Computed values

O vacancy with 2 H added, near the interface between amorphous HfO2 and the amorphous SiO2 beneath it (model 2), 1.0 Å into the a-HfO2 from interface 1 by TASK (remark: one site in one model; a metastable level in HSE06; the same calculation in HSE06 missed its lab check) → +2/+1 CTL referenced to the VBM of amorphous HfO2 4.35 eV, +1/0 CTL referenced to the VBM of amorphous HfO2 0.83 eV
the aqueous cleavage of the Si-Sb bond of SiF3-SbH2 (a cluster model of antimony-doped silicon) by OH⁻, 3 further explicit waters, etchant at 1 mol/L, associative path by PBE0-D3(BJ)/SMD//B3LYP-D4 (remark: this method missed its lab check) → Gibbs energy of activation at 25 °C taken as the largest increase from the reactants or any preceding minimum 36.3 kJ mol⁻¹, log10 of the reaction rate per bond in 1/s from the Eyring equation at 25 °C with 1 M etchant 6.4
monoclinic HfO2 [P21/c], Sn on Hf's site next to interstitial Li, net spin 1 μB at charge 0 and 0 μB at charge -1, in a metastable form at charge 0 by DFT (r2SCAN) (remark: one charge is never the lowest (negative U); such energies were too low in their lab check) → Eem for electron capture at q = 0 (vertical, if radiative) 0.26 eV, E_opt (vertical), electron photoionization to the conduction band from charge -1 2.37 eV
bilayer of BiTeI (Te-Bi-I from the bottom) in AbC BaC stacking, stacking listed bottom to top, anions in uppercase by r²SCAN+rVV10 (remark: not checked against measurements) → VBM relative to the vacuum level above (at 0.24 of the way from Γ to K) -6.145 eV, projected weight of the highest-energy valence band state on layer 1 from the bottom 7 %, projected weight of the highest-energy valence band state on layer 2 from the bottom 93 %, conduction band minimum at Γ relative to the top vacuum level -4.698 eV, contribution of layer 1 from the bottom to the conduction band minimum 90 %, contribution of layer 2 from the bottom to the conduction band minimum 10 %
bare GaSb(110), etch step *Ga + *SbH2 + HBr(g) → *Ga-Br + SbH3(g) (HBr turning SbH2 into SbH3; once the site has reacted with 2 HBr), 1.58 nm² cell by r²SCAN+rVV10 → interatomic distance between the newly bonded Ga and Br atoms in the product 2.30 angstrom
bare Cu2O (111) substrate, surface Cu atom (bonded to O, and to N of the adsorbate; 0.6 Å below the adsorbate-free surface's top heavy atom) beside intact adsorbed aniline, θ = 0.81 nm⁻² by HSE06 ΔSCF on r²SCAN+rVV10 geometries (remark: its lab check passed, but had no case like this; another termination may be more stable; the surface is metastable, as it has a lower form; includes a rearrangement of the slab; its calibration, in a metal, may not carry over; less sure for a transition metal in a compound) → binding energy Eb of the copper 2p3/2 level with respect to the vacuum level of the surface without adsorbates (calibrated to one measured line) 937.93 eV
amorphous In-Ga-Zn oxide (In:Ga:Zn = 1:2:1), Ga atom (bonded to 4 O; 3.64 Å from the defect) at an O vacancy holding two H (charge +2; as one H on metal and a hydroxyl; the missing O was bonded to 2 Ga and 1 Zn; nearest metals Ga at 1.6 Å, Zn at 2.7 Å, Ga at 2.8 Å, Ga at 2.8 Å and Ga at 3.1 Å) by HSE06 on r²SCAN geometries (remark: such values missed their lab check; a learned potential made the glass; the sign means little, as η is near 1) → nuclear quadrupole coupling constant C_Q of ⁷¹Ga -19.6 MHz
SrTiO3(110) [Pm-3m, no. 221], cubic perovskite, 16.6 Å slab, stepped surface, 5.52 × 7.81 Å surface cell, O atom 2.23 Å below the outermost atom by DFT (r2SCAN) (remark: in r2SCAN the structure is unstable, or nearly so, even before it's strained; may depend on the slab's thickness) → q_Bader -1.34 e, minimum O-Ti distance 1.908 angstrom